DFT results

Q: What does transition-state theory on rev-vdW-DF2//r2SCAN+rVV10 give for the reaction O-H* + Ru(EtCp)2 → O-Ru(EtCp)* + EtCpH (Ru(EtCp)2 = bis(ethylcyclopentadienyl)ruthenium) at a full inhibitor layer of methanesulfonic acid (bound by MeSO3H + OH* → CH3SO3* + H2O; 3.4 per nm²) on amorphous SiO2 with 4.1 OH per nm² (1.45 nm² cell, gas at 10 Pa) (remark: not checked against measurements; a spectator ligand has slipped on or left its metal; one patch of a glass that a learned potential made; the slab has a lower form; with estimated vibrations)?
A: The Arrhenius Ea of the reaction from the adsorbed state at 250 °C is 3.49 eV, the common logarithm of the forward reaction rate coefficient (per second, from the adsorbed state) at 250 °C is -22.5 and the log10 of the reaction probability at 250 °C is -36.6.

Task: estimate the transition-state theory on HSE06-D3(BJ)//r2SCAN+rVV10 result for the reaction Ru(dmbd)(CO)3 → Ru(dmbd)(CO)2* + CO (Ru(dmbd)(CO)3 = tricarbonyl(2,3-dimethylbutadiene)ruthenium) on β-Si3N4(0001) with 6.0 OH and 6.0 NH per nm² (1.50 nm² cell, gas at 10 Pa) (remark: r2SCAN+rVV10 missed its lab check on sticking probabilities; the slab has a lower form; with estimated vibrations).
Answer: Arrhenius Ea of the reaction from the adsorbed state at 250 °C 1.56 eV, common logarithm of the forward reaction rate coefficient (per second, from the adsorbed state) at 250 °C -1.6, lg(k_rev/s⁻¹), T = 250 °C 10.0 and log10 of the reaction probability at 250 °C -14.4